| formula | symmetry | functional | remark | formation energy [eV/atom] |
|---|---|---|---|---|
| MgZn3O4 | P3m1, No. 156 | PBEsol+D3 | doubtful: it includes the strain energy of another functional's geometry | -1.78 |